DFT results

[rev-vdW-DF2] loss of one H atom from adsorbed CH3C to the Mo(110) surface, leaving CH2C* and H* (remark: this method missed its lab check): activation barrier from the adsorbed reactant = 0.54 eV
[RPBE//rev-vdW-DF2] decomposition of the AlCl adsorbate to Al and Cl adatoms on rhodium (111): activation barrier from the adsorbed reactant = 1.36 eV, energy of the transition state relative to the gas-phase reactant = -1.51 eV
[optB88-vdW//rev-vdW-DF2] reaction Ru(C2H5)Cp(CO)2* → Ru(cyclo[CCHCHCHCH])(C2H5)(CO)2* + H* on Ru(0001) precovered with 10.1 H per nm², cell cross-section 1.59 nm^2 (remark: the same calculation in rev-vdW-DF2 missed its lab check on clean surfaces' barriers; the search may have missed a lower arrangement of the layer): activation barrier from the adsorbed reactant = 0.59 eV, energy of the transition state relative to the gas-phase reactant = -1.79 eV, energy of the transition state less that on the clean surface, both relative to the gas = 0.56 eV
[optB88-vdW//rev-vdW-DF2] reaction Al(N(CH3)2)3* → Al(N(CH3)2)2* + N(CH3)2* on Al-terminated Al3Ti(110) (remark: the same calculation in rev-vdW-DF2 missed its lab check; the saddle has no imaginary mode on a rigid slab; the barrier may be too low, as DFT didn't follow the whole path): activation barrier from the adsorbed reactant = 0.69 eV, energy of the transition state relative to the gas-phase reactant = -2.02 eV